- rhombohedral AlSbTeZn (space group R3m): DD-r²SCANH with spin-orbit coupling calculated energy gap 1.9 eV
- rhombohedral C₃Hf₄Pd (space group R3̄m): r²SCAN+rVV10 calculated energy gap 0.0 eV
- chalcopyrite AlLiTe₂: r²SCAN+rVV10 shear elastic modulus 14 GPa, Young's modulus of elasticity 37 GPa
- triclinic As₂Fe₃Li₅O₁₀ (space group P1): r²SCAN+U crystal density 4.50 g cm⁻³, energy relative to competing phases 148 meV atom⁻¹
- Nb5W3 (space group Im-3m), spin-orbit: if heavy: the Boltzmann equation for a metal (on r²SCAN's electron-phonon coupling, with PBEsol's spin-orbit correction) intrinsic (phonon-limited) resistivity ρ at room temperature 9.77 μΩ cm, electrical resistivity due to phonon scattering at room temperature in the direction of highest conductivity (r²SCAN plus any spin-orbit coupling correction) 9.77 μΩ cm, r2SCAN electrical resistivity anisotropy ratio (max/min, including any SOC correction) 1.00, electron MFP at room temperature (r²SCAN, incl. SOC correction if any) 6.8 nm, r2SCAN Drude scattering time τ of electrons at room temperature, including any SOC correction 7.8 fs, r2SCAN square-wire resistivity ρ (w = 8 nm, T = 300 K, any SOC correction included) 18.8 μΩ cm
- RhHgTl3 (space group Pm-3m): r²SCAN+rVV10 shear elastic modulus 21 GPa, Young's modulus of elasticity 57 GPa
- rhombohedral CaMo₆Te₈ (space group R3̄): r²SCAN+rVV10 charge-current spin polarization P_j (majority spin positive) 0.00 %, rms Fermi velocity 1.58 10⁵ m/s, ħω_p (minimum over directions) 0.80 eV, bulk resistivity times mean free path, ρ_0λ 76.2 10⁻¹⁶ Ω m², ρλ along the best axis 65.1 10⁻¹⁶ Ω m², ρ × λ (worst-case axis) 115.8 10⁻¹⁶ Ω m²
- Cd2PbSiP4 (space group I-4): r2SCAN crystal density 5.04 g cm⁻³, energy relative to competing phases 88 meV atom⁻¹
- trigonal Mg₂O₇Rb₂Si₂ (space group P3̄1m): r2SCAN volume per atom 12 A^3/atom
- In2WO6 (space group P42/mnm): HSE06 enthalpy of formation -1.8 eV per atom
- rhombohedral H₄SeTb₂ (space group R3̄m): PBEsol, with HSE06's band energies (remark: not converged) electron mobility along the c axis 190 cm² V⁻¹ s⁻¹
- rhombohedral F₆PdZn (space group R3̄): Boltzmann equation in r²SCAN+rVV10 relative coherence contribution to the lattice thermal conductivity at room temperature (BTE, r2SCAN) 4.00 %, highest-to-lowest directional ratio of lattice thermal conductivity κ_l at room temperature obtained by solving the BTE with r2SCAN force constants 1.39, minimum over directions of the lattice thermal conductivity κ_l at room temperature from r2SCAN Boltzmann transport 6.73 W/(m K), mean relative spectral width of the phonon modes at room temperature from Boltzmann transport theory at the r²SCAN level 2.50 %, mean κ_lat at room temperature obtained by solving the phonon Boltzmann equation with r2SCAN force constants 7.61 W/(m K)
- rhombohedral CdInSbTe (space group R3m): strained cells' levels (r²SCAN, without spin-orbit coupling) electron deformation potential 6.4 eV
- orthorhombic Hg₂S₃Zn(110) surface (space group Cmc2₁): r2SCAN E_surf 0.3 J m-2
- tetragonal AlGaSb₂ (space group P4̄m2): Boltzmann equation in the hybrid HSE06 κ_L anisotropy (max/min) at room temperature from the HSE06 phonon BTE 1.10, phonon thermal conductivity κ_ph in the direction where it is lowest, from the Boltzmann equation with HSE06 at room temperature 42.69 W/(m K), mean phonon Γ/ω (HSE06, 300 K) 0.4 %, average κ_L at room temperature (HSE06, BTE) 45.62 W/(m K)
- triclinic Br₂S₂V (space group P1̄): r²SCAN+rVV10 shear elastic modulus 15 GPa, Young's modulus of elasticity 36 GPa
- CaAgSb (space group Pnma), gap: own, wavelength: 365, period: 100, width: 30, height: 150: Meep, on r²SCAN 365 nm extinction ratio as a wire-grid polarizer 34.0 dB, transmission of the wire grid at 365 nm 66 %
- tetragonal LaO₄V (space group I4₁/amd): BSE on r²SCAN O K-edge linear dichroism 1.37 Mb, energy of the first O K-edge peak below the conduction band minimum (BSE) 2.1 eV
- melilite-type Be₂F₇LiNa₂: HSE06 calculated smallest direct band-gap energy E_g,dir 9.82 eV
- AlB2-type B₂Ta(101̄1) surface (space group P6/mmm): PBEsol E_surf 1.9 J m-2
- orthorhombic O₇Rb₂Sn₃ (space group Pnma): r2SCAN volume per atom 15 A^3/atom
- orthorhombic AlBiCdTe (space group Pmn2₁), temperature: 300: r²SCAN+rVV10 c-axis phonon thermal conductivity κ_ph at room temperature (Boltzmann transport equation, r²SCAN meta-GGA) 4.06 W/(m K)
- monoclinic AuIrSe₄ (space group P2/m): r2SCAN lattice thermal conductivity along the most conductive direction at room temperature (BTE, r2SCAN) 34.26 W/(m K)
- tetragonal Al₂AsCuSe₂ (space group I4̄m2): Boltzmann equation in r²SCAN relative coherence contribution to the lattice thermal conductivity at room temperature (BTE, r2SCAN) 1.05 %, highest-to-lowest directional ratio of lattice thermal conductivity κ_l at room temperature obtained by solving the BTE with r2SCAN force constants 2.10, minimum over directions of the lattice thermal conductivity κ_l at room temperature from r2SCAN Boltzmann transport 4.75 W/(m K), mean relative spectral width of the phonon modes at room temperature from Boltzmann transport theory at the r²SCAN level 1.37 %, mean phonon thermal conductivity at room temperature calculated with the r2SCAN functional 8.24 W/(m K)